First-principles data

Calculations on ordered GaSe0.75S0.25 [#156] with r2SCAN+D3(BJ) yield a length of lattice vector a of 3.711 Å, a c-axis lattice parameter of 31.83 Å, a mass density of 4.793 g/cc and an avg. NN distance rNN of 2.419 Å.